{"formula": "In4AsSb3", "sg": "R3m", "case": "neutral Sb vacancy (site 3 of 3), 32-atom cell", "xc": "PBEsol", "mean outward shift of the defect site's first shell of neighbours [Å]": -0.301, "largest shift of a host atom [Å]": 1.026}
{"formula": "ordered SnS1.75Se0.25", "sg": "Pm, no. 6", "case": "Vac_Sn^0 defect (site 3 of 4), 24-atom cell", "xc": "r²SCAN+D3(BJ)", "mean outward shift of the defect site's first shell of neighbours [Å]": -0.267, "largest shift of a host atom [Å]": 1.304}
{"formula": "ordered W0.75Mo0.25Si2", "sg": "Pmmm, no. 47", "case": "Vac_W^0 defect (site 1 of 2), 24-atom cell", "xc": "PBE", "mean outward shift of the defect site's first shell of neighbours [Å]": -0.060, "largest shift of a host atom [Å]": 0.076}
{"formula": "InN6Sc5", "sg": "P-3m1, no. 164", "case": "Vac_Sc^0 defect (site 1 of 3), 36-atom cell", "xc": "PBEsol", "mean outward shift of the defect site's first shell of neighbours [Å]": 0.158, "largest shift of a host atom [Å]": 0.170}
{"formula": "ordered Zn1.5Cd0.5SnO4", "sg": "Pm, no. 6", "case": "Vac_Zn^0 defect (site 1 of 3), 28-atom cell", "xc": "PBEsol", "mean outward shift of the defect site's first shell of neighbours [Å]": 0.080, "largest shift of a host atom [Å]": 1.792}
{"formula": "Al4SiO8", "sg": "C2/m", "case": "neutral O vacancy (next to 4 Al), 26-atom cell", "xc": "PBE", "mean outward shift of the defect site's first shell of neighbours [Å]": -0.044, "largest shift of a host atom [Å]": 0.264}
{"formula": "ordered Ge0.5Si2.5N4", "sg": "I-4, no. 82", "case": "Vac_Si^0 defect (site 2 of 2), 28-atom cell", "xc": "r2SCAN", "mean outward shift of the defect site's first shell of neighbours [Å]": 0.181, "largest shift of a host atom [Å]": 0.206}
{"formula": "ordered Cd0.5Hg0.25Zn0.25Se", "sg": "P3m1, no. 156", "case": "Vac_Se^0 defect (next to 1 Cd and 3 Hg), 32-atom cell", "xc": "PBE", "mean outward shift of the defect site's first shell of neighbours [Å]": -0.099, "largest shift of a host atom [Å]": 1.129}